Computed values

second transition state in the aqueous cleavage of the B-N bond of B(NH2)(OH)-NHB(NH2)2 (a cluster model of boron nitride) by water (helped by H3PO4), 3 further explicit waters, etchant at 1 mol/L, associative path; at this point: H transfer
functional: B3LYP-D4/C-PCM
B-N distance (bond to the leaving group): 1.514 Å
magnitude of the imaginary frequency: 732 cm-1